Computed values

formula & symmetry & case & theory & result \\
\hline
Ag2NaKC4N4 & P2/m & at p = 8 GPa & PBEsol & longest Ag–X distance (X = first-shell neighbor) 2.005 angstrom; volume change -30.73 % \\
AgPS & Pnma & at p = 3 GPa & HSE06 & longest Ag–X distance (X = first-shell neighbor) 2.575 angstrom; volume change -4.657 % \\
AgSr2 & Pnnm & at p = 4 GPa & r2SCAN & longest Ag–X distance (X = first-shell neighbor) 3.059 angstrom; volume change -15.15 % \\
AgPtCa6 & Amm2 & - & r2SCAN & longest Ag–X distance (X = first-shell neighbor) 3.347 angstrom \\